Simulation summary

Si6C (R3m, No. 160), under uniaxial strain of -2.25% in the [11-20] direction by Tersoff (force field) -> mean atomic volume 16.7 Å³ per atom